First-principles data

| Formula | Symmetry | System | Method | Result |
|---|---|---|---|---|
| monoclinic BaSnHgO2Cl2 | Cm | - | GGA-PBEsol | density 5.946 g/cm³; mean distance to the nearest neighbour 2.426 Å; lattice constant a 11.66 Å; lattice constant b 3.990 Å; β of the conventional cell 122.7 °; mean distance from the Ba site to its 3 nearest neighbours 2.669 Å |
| AgZnPO4 | I-4 | -1.6% biaxial strain in the (001) plane | revM06 | calculated smallest direct gap 6.397 eV; energy relative to the unstrained cell 1.223 meV/atom; mean in-plane stress, positive in tension -0.830 GPa |